First-principles data

A defect pair of an aluminum substitutional on silicon and a silicon antisite on the nitrogen site (Al_Si–Si_N) in β-Si₃N₄ [P6₃/m] (charge +4, Cs symmetry, local vibrational mode: the 2nd highest of 3, mostly of atoms other than the defect's Al, in a phonon gap) was studied in DFT (r2SCAN), where its squared amplitude of the normalised mass-weighted eigenvector on one N atom at a distance of 2.02 Å from the defect Al equals 0.29, its proportion of the vibrational mode's kinetic energy carried by an N neighbour 1.98 Å away from the Al of the defect (greater share of 2 such neighbours) equals 0.25, its kinetic energy fraction of the mode localized on a N atom near the defect equals 0.08 and its fractional contribution to the mode's kinetic energy from the smaller contributor of 2 nitrogen atoms 1.98 Å from the defect's aluminum equals 0.04.
an adlayer of EtCp on Al/Ir-terminated IrAl(110) (slab cell with a surface area of 1.02 nm²) was studied in rev-vdW-DF2, where its work function at a coverage of 3.9 per nm² equals 3.59 eV and its mean Bader partial charge summed over each adsorbate, at 3.9 adsorbates per square nanometer equals -0.48 e.
Within HSE06 (relaxed in HSE06), an O vacancy holding two H in amorphous In-Ga-Zn oxide (In:Ga:Zn = 1:3:6) (remark: a learned potential made the glass; not checked against measurements) is found to have a σ(ΔE) over sites per H for vacancy filling from H₂(g), q_empty = 0, q_filled = 0, EF = E_CBM of 0.24 eV and a σ(ΔE) over sites per H for vacancy filling from H₂(g), q_empty = +2, q_filled = 0, EF = E_CBM of 0.27 eV.
gaseous ReF6⁻ (triplet, anion of: rhenium hexafluoride) was studied in r²SCAN-D4//ωB97X-D3(BJ) (remark: the singlet is spin-contaminated, so the true gap is probably about twice this), where its electronic energy of the singlet state with respect to the triplet state equals 0.35 eV.